{"formula": "a-InZnO (In:Zn = 2:1)", "case": "O atom (bonded to 2 In and 2 Zn; 3.31 Å from the defect) at interstitial H (charge -1; as a hydroxyl; nearest metals Zn at 2.4 Å, In at 2.5 Å, Zn at 2.6 Å, In at 2.8 Å and In at 3.1 Å)", "xc": "DFT-r2SCAN", "remark": "not checked against measurements; a learned potential made the glass; metals trap two of the electrons, and in HSE06 such forms are almost never as stable as charge +1; includes a lasting rearrangement of the glass; without the cell's charged background, about 0.2 eV higher per unit of positive charge; with the core hole its sign may differ", "initial-state O 1s core-level shift (CLS) from the mean O binding energy in the defect-free film [eV]": 0.42, "ΔEB(O 1s, initial state) with respect to the same site in the defect-free cell [eV]": -0.04}
{"formula": "the reaction SiH3CH3* → CH3* + SiH3* on Ni/Si-terminated NiSi(111) precovered with 1.9 dmap per nm²", "case": "1.54 nm² cell, dmap: 1-dimethylamino-2-propoxide", "xc": "optB88-vdW//rev-vdW-DF2", "remark": "the same calculation in rev-vdW-DF2 missed its lab check on clean surfaces' barriers; the layer has a lower arrangement that the search missed; a lower path, on which other bonds change too, may exist; the clean surface was searched harder than the layer; the clean surface's cell may differ in width", "ΔETS relative to the clean surface (gas-phase reference for both) [eV]": 0.48}
{"formula": "Si₄₀C₄₄H₆₀ model of a-SiC:H at 42 at% H", "case": "reaction Si-H + HBr → Si-Br + H2 of one molecule with one Si-H bond, at one 1.5 Å bond picked for a low transition state, with the attacked Si bonded to 1 H and 3 C, and the leaving H to 1 Si, before the molecule comes", "xc": "r²SCAN+rVV10", "remark": "the glass is a bond-switching model", "Bader charge on Si at the site of attack [e]": 2.65, "partial charge (Bader) on the leaving H [e]": -0.67}
{"formula": "polar orthorhombic Pca21 phase of Hf₀.₅Zr₀.₅O₂ with selenium on 6.25% of the anion sites", "case": "0 GPa, Hf₁₆Zr₁₆O₆₀Se₄ quasirandom supercell, single configuration", "xc": "DFT-r2SCAN", "direction-averaged clamped-strain static permittivity": 28.2, "low-frequency dielectric constant along [100], the long axis, at constant strain": 24.2, "static dielectric constant along b at fixed strain": 27.2, "κ along the polar axis c (static, fixed strain)": 33.3}
{"formula": "Cr at the Σ5 (001) twist grain boundary in bcc Mo", "case": "substituted for Mo where the boundary is most open, one solute atom per 0.99 nm² of grain boundary", "xc": "DFT-r2SCAN", "remark": "this method missed its lab check", "solute segregation energy, referenced to a substitutional site in bulk Mo (negative values favour segregation) [eV]": -0.04}
{"formula": "cubic In₂O₃", "case": "H–Zn defect pair (Hᵢ–Zn_In), 6-coordinate In site, mean In–O bond length 2.19 Å, spin-only moments 1 μB (charge +1) and 0 μB (charge 0), charge +1 in a higher-lying local minimum", "xc": "r²SCAN + one-dimensional multiphonon theory with HSE06 coupling", "remark": "the host also self-traps holes; from an extrapolated curve; such values missed their lab check badly, and real capture can be far faster", "direct MPE hole capture cross section at 300 K (initial charge 0) [cm²]": 1.1e-16}
{"formula": "AlNb₃", "sg": "Pm-3n, cubic", "case": "isolated [100] wire in vacuum, 1.02 nm in diameter,, modeled as a periodic Al₆Nb₁₈ cell of 24 atoms", "xc": "DFT-r2SCAN", "remark": "magnetic here, unlike the bulk, perhaps spuriously", "maximum atomic magnetic moment [μ_B]": 0.48, "minimum local magnetic moment (negative if antiparallel to the largest) [μ_B]": -0.18, "summed site magnetic moments Σm_i per 24-atom cell [μ_B]": 2.23}
{"formula": "3C-SiC", "sg": "F-43m", "case": "B on Si's site next to C on Si's site, 3C polytype, charge 0, Cs symmetry, local vibrational mode: the 5th highest of 6, in a phonon gap", "xc": "DFT-r2SCAN", "fractional contribution to the mode's kinetic energy from one C neighbor 1.68 Å from the defect C (top contributor of 2 such neighbors)": 0.36, "fraction of the mode's kinetic energy on a C atom 1.68 Å from the defect C (smaller fraction of 2 such atoms)": 0.18, "mode kinetic energy fraction on the defect C": 0.14, "mode KE fraction on one C at 1.65 Å from defect B (higher of 2 values)": 0.04, "mode KE fraction on one C at 1.65 Å from defect B (lower of 2 values)": 0.03, "squared amplitude of the mode's normalized mass-weighted eigenvector on one C atom 1.69 Å from the defect's C": 0.02}
{"formula": "monoclinic ZrO₂", "sg": "P2₁/c, monoclinic", "case": "Cl–Ca defect pair (Cl_O–Ca_Zr), charge 0, spin 1/2, on the O site with 3 Zr at a mean 2.09 Å, about C1 symmetry, nucleus: O with 3 Zr at 2.06 to 2.18 Å, 2.44 Å from the atom with the most spin", "xc": "r²SCAN on HSE06 geometries", "remark": "this charge is never the stable one; the sign means little, as η is near 1", "¹⁷O quadrupolar coupling constant CQ [MHz]": -1.55}
{"formula": "dimerized Si(100) (2×1) precovered with one H per dimer atom and loaded with an additional 3.4 HF per nm²", "case": "recoil ejection of H from the surface, one trajectory with 3.707 eV imparted along the outward normal to H lying 1.92 Å below the uppermost atom and held to the surface by 1 H-Si bond, 1.18 nm² surface cell at 0 K", "xc": "r²SCAN molecular dynamics", "kinetic energy of H along the surface normal at t = 2.14 fs [eV]": 2.60, "kinetic energy of H along the surface normal at t = 4.95 fs [eV]": 1.16, "kinetic energy of H along the surface normal at t = 9.2 fs [eV]": 0.50, "kinetic energy of H along the surface normal at t = 15.29 fs [eV]": 0.24, "kinetic energy of H along the surface normal at t = 23.26 fs [eV]": 0.15}
{"formula": "InP", "case": "substitutional Pt impurity at the In site, charge +1, spin 1, about Cs symmetry, nucleus: Pt with 4 P at 2.32 to 2.36 Å, part of the defect and with the most spin", "xc": "r²SCAN on HSE06 geometries", "remark": "the ground state is unsure", "site spin magnetisation (Voronoi-cell integration) [electrons]": 0.561}
{"formula": "Cl_O-doped cubic SrTiO₃ (Pm-3m) at 4.17% O-site occupancy (2.1×10^21 cm^-3)", "case": "periodic dopants in charge state q = 0, undoped lattice parameters from r2SCAN, w/o SOC", "xc": "DFT-r2SCAN", "remark": "not checked against measurements; forms that distort the whole host were lower", "zone-folding-corrected Fermi velocity ratio vF(doped)/vF(undoped band)": 1.01, "fraction of spectral weight remaining in the unfolded band at the Fermi surface (FS) [%]": 91, "site-projected band weight on Cl (Fermi surface) [%]": 0.9, "percentage contribution of the replaced atom to the undoped band at the Fermi level [%]": 0.1}
{"formula": "cubic TiSrO₃", "sg": "Pm-3m, cubic", "case": "Ar interstitial, atoms exchanged with reservoirs of the pure elements", "xc": "DFT-HSE06", "remark": "a lower state may be missing; the guest may have taken a host atom's site; not checked against measurements", "formation energy (charge 0, Fermi level at VBM) [eV]": 7.22}
{"formula": "gallium vacancy near the heterointerface of pseudomorphic Al₀.₅Ga₀.₅N grown on GaN(0001)", "case": "in Al₀.₅Ga₀.₅N, 3.5 Å from interface 2 (GaN (000-1), N face, against Al₀.₅Ga₀.₅N), 4 N neighbours", "xc": "DFT-HSE06", "remark": "one site in one model", "total spin magnetisation in charge state -3 [μ_B]": 0.00, "smallest N-N interatomic distance across the vacant site (charge state -3) [Å]": 3.55}
{"formula": "ordered Mg₀.₁₂₅Zn₀.₈₇₅Se", "sg": "F-43m, cubic", "case": "substitutional P impurity at the Se site, ordered alloy, 16e site, first shell of 3 Zn and 1 Mg atoms, mean neighbour distance 2.47 Å", "xc": "DFT-HSE06", "remark": "a lower state may be missing; not checked against measurements", "zero-phonon transition energy for electron capture by the q = 0 defect [eV]": 1.81, "Franck–Condon shift for electron capture at charge 0 [eV]": 0.43, "avg. phonon energy (e⁻ capture at q = 0) [meV]": 33, "lower bound on the electron–phonon coupling strength (Huang–Rhys S) for electron capture at defect charge 0": 13.0, "classical energy barrier to non-radiative electron capture by the defect in charge state 0 [eV]": 1.12, "vertical emission energy for radiative electron capture by the 0 state [eV]": 1.38}
{"formula": "(Y, P) co-doped anatase TiO₂ (1 Y_Ti + 1 P_Ti in 16 f.u.)", "case": "minimum-energy configuration among those sampled, fully optimized, Pm symmetry, axes as in undistorted anatase, ordered a ≤ b", "xc": "PBEsol on r²SCAN+rVV10 geometries", "remark": "this method missed its lab check", "aa component of the electronic dielectric tensor": 6.53, "clamped-ion permittivity along the b axis": 5.89, "c-axis electronic dielectric constant": 5.54}